Computed values

the second transition state in the aqueous oxidation of the Si-Sb bond of SiF3-SbH2 (a cluster model of antimony-doped silicon) by peracetic acid (3 further explicit waters, etchant at 1 mol/L, multistep oxidation; at this point: Si-O forms, Sb-O forms, Si-Sb breaks, O-O breaks and H transfer) was studied in ωB97M-V/SMD//B3LYP-D4, where its WBI of the Si–Sb bond to the leaving group equals 0.73, its partial charge on the central Si from IAO population analysis equals 1.71 e, its IAO-derived partial atomic charge on the Sb being displaced equals 0.14 e and its Wiberg bond index (WBI) for the incipient Si–O bond equals 0.04.